DFT results

crystal & symmetry & system & method & result \\
\hline
monoclinic Ni$_{2}$Fe & P2/m & applied [010]–[001] shear of +3.6% & EAM (force field) & elastic strain energy 6.292 meV atom⁻¹; σ$_{shear}$ 5.311 GPa \\
monoclinic Zn$_{6}$SSe$_{2}$Te$_{3}$ & Pm & biaxial ε$_{∥}$ = +1.5%, (001) plane & PET-OMat-S (machine-learned potential) & elastic strain energy 3.742 meV atom⁻¹; average in-plane stress (tensile positive) 1.499 GPa \\
PtCu & C2 & -2.4% biaxial strain in the (100) plane & r2SCAN & elastic strain energy 20.12 meV atom⁻¹; average in-plane stress (tensile positive) -10.21 GPa \\
N2O & Pnma & +1.12% shear strain between [001] and [100] & rev-vdW-DF2 & elastic strain energy 0.022 meV atom⁻¹; σ$_{shear}$ 0.045 GPa \\
orthorhombic CdHgSSe & Ima2 & ε$_{biax}$ = +3% in the (001) plane, all other strains zero & PET-OMAD-S (machine-learned potential) & elastic strain energy 15.86 meV atom⁻¹; average in-plane stress (tensile positive) 2.983 GPa \\
Ca3Ag4In2 & C2/m & +2.4% uniaxial strain along [100] & SevenNet-l3i5 (machine-learned potential) & elastic strain energy 1.570 meV atom⁻¹; σ (uniaxial, tension positive) 0.816 GPa \\
L12 FePd$_{3}$ & - & uniaxially strained by -1.6% along [110] & MEAM (force field) & elastic strain energy 1.740 meV atom⁻¹; σ (uniaxial, tension positive) -2.536 GPa \\
orthorhombic Cd$_{3}$STe$_{2}$ & Imm2 & biaxial ε$_{∥}$ = -2%, (001) plane & SevenNet-l3i5 (machine-learned potential) & elastic strain energy 3.000 meV atom⁻¹; average in-plane stress (tensile positive) -0.742 GPa \\
orthorhombic BaSrZr$_{2}$O$_{6}$ & Amm2 & biaxial ε$_{∥}$ = -2%, (100) plane & PBEsol & elastic strain energy 14.04 meV atom⁻¹; average in-plane stress (tensile positive) -7.967 GPa \\
CrRh3 & Pm-3m & +2.4% uniaxial strain along [111] & SevenNet-0 (machine-learned potential) & elastic strain energy 6.303 meV atom⁻¹; σ (uniaxial, tension positive) 6.061 GPa \\
Sc3Cd2In & P4/mmm & +2.4% biaxial strain in the (100) plane & PET-OMat-S (machine-learned potential) & elastic strain energy 4.488 meV atom⁻¹; average in-plane stress (tensile positive) 1.369 GPa \\
orthorhombic Al$_{2}$GaPAs$_{2}$ & Imm2 & applied [100]–[001] shear of +6.75% & GFN1-xTB (tight binding) & elastic strain energy 13.33 meV atom⁻¹; σ$_{shear}$ 2.868 GPa \\